{"compound": "AgHg2InS4(010) surface", "space_group": "Cm", "system": "8.2 Å thick film", "method": "HSEsol", "electron affinity (EA) [eV]": 4.2}
{"compound": "NaCrSe2(11-20) surface", "space_group": "R3m", "system": "7.4 Å thick film", "method": "HSE03", "electron affinity (EA) [eV]": 4.1}